Formula  Symmetry  System  Theory  Remark  Only stable charge [e]
GaN  -  (In_Ga + Sn_Ga) complex  hybrid DFT (HSE06)  shallow levels aren't counted  1
zincblende SiGe  -  (H_i + H_i) complex, alloy in an ordered configuration  hybrid DFT (HSE06)  shallow levels aren't counted  0
zinc-blende GaAs  F-43m  Sn on Ga's site next to Zn on Ga's site  hybrid DFT (HSE06)  shallow levels aren't counted  0
Ge  -  (Al_Ge + Li_i) complex  hybrid DFT (HSE06)  shallow levels aren't counted  0
ZnO  -  (Na_Zn + Zn_i) complex  hybrid DFT (HSE06)  Na_Zn–Zn_i(+1) has rearranged away from the named sites; shallow levels aren't counted  1
alpha-SnO  -  (Ga_Sn + V_Sn) complex  hybrid DFT (HSE06)  shallow levels aren't counted  -1
zinc-blende ZnSe  F-43m  Al on Zn's site next to Al on Zn's site  hybrid DFT (HSE06)  shallow levels aren't counted  2
CuAu-I ordered InGaAs2  P-4m2  Sn on In's site next to Te on As's site, an ordered alloy  hybrid DFT (HSE06)  shallow levels aren't counted  2
Si  -  (H_i + N_i) complex  hybrid DFT (HSE06)  shallow levels aren't counted  0
InGaZnO4  P2/m  Al on Zn's site next to Al on Zn's site, an ordered alloy  hybrid DFT (HSE06)  shallow levels aren't counted  2
CdTe  -  (Ag_Cd + In_Cd) complex  hybrid DFT (HSE06)  shallow levels aren't counted  0
zinc-blende InP  F-43m  Zn on In's site  hybrid DFT (HSE06)  shallow levels aren't counted  -1